First-principles data

1. RbInSe2 (P4_12_12): r2SCAN+rVV10 density ρ 4.45 g/cm^3, cohesive energy (E_coh) 3.26 eV atom⁻¹